DFT results

| Compound | System | Method | Remark | Result |
|---|---|---|---|---|
| In substituting for Hf near the a-HfO2/a-InGa3Zn2O8 interface | 1.8 Å from interface 1 in a-HfO2, coordinated by 6 O | HSE06 | one site in one model; a metastable level; this method missed its lab check | trap energy ET − EV for the 0/-1 transition, with respect to the a-InGa3Zn2O8 valence band 1.44 eV; energy from the 0/-1 transition level up to the amorphous InGa3Zn2O8 CBM 1.42 eV; trap energy ET − EV for the 0/-1 transition, with respect to the a-HfO2 valence band 0.89 eV; energy from the 0/-1 transition level up to the amorphous HfO2 CBM 4.66 eV |
| regular O atom (as a self-trapping site) near the interface of amorphous Al2O3 on amorphous InGa3Zn2O8 | 3.8 Å from interface 2 in a-Al2O3, coordinated by 2 Al | HISS | one site in one model; the same calculation in HSE06 missed its lab check | trap energy ET − EV for the +1/0 transition, with respect to the a-InGa3Zn2O8 valence band 1.51 eV |